1. monoclinic HfO2 (P21/c), Al on Hf's site next to a vacancy of O, in its lowest form at each charge: HSE06 (remark: not checked against measurements) lowest principal elastic dipole moment at charge -1 and EF = Ev (positive sign: defect expands the lattice) -14.7 eV, median eigenvalue of Pij for q = -1 and EF = Ev (positive = lattice expansion) -6.1 eV, largest eigenvalue of the defect force-dipole tensor at charge -1, with the Fermi level at the valence band edge (positive when the defect expands the lattice) -3.1 eV